Calculated properties

a mean-field microkinetic model on r²SCAN+rVV10//rev-vdW-DF2 (worse than guessing on published processes) run on Ir-on-Ir(211) thermal ALD with the Ir(C₂H₄)₂(acac) half-cycle followed by the HCOOH half-cycle, doses: 10 Pa for 2 s then 100 Pa for 10 s, with 5 s purges, acac: acetylacetonate (remark: this model missed its lab check; every site acts as a step edge in the model; the model has no sink for the precursor's carbon, so any that stays limits growth; self-limited growth, with solid C favoured) finished: net Ir loading per cycle at T = 300 °C = 3.1 atoms/nm²
a mean-field microkinetic model on RPBE//rev-vdW-DF2 (worse than guessing on published processes) run on thermal ALD of IrSi on Si-terminated IrSi(011) (axes b < a < c) from IrH(PF3)4, then SiH2I2, doses: 10 Pa for 2 s then 100 Pa for 10 s, with 5 s purges (remark: this model missed its lab check; growth from the precursor alone may be false; some by-products' volatility is assumed; saturation is unsure, as dense layers rebuild the surface; no growth of IrSi; that may be false, as this functional puts deposition too far uphill) finished: net Ir loading per cycle at T = 100 °C = 0.00 atoms/nm², net Si loading per cycle at T = 100 °C = 0.012 atoms/nm²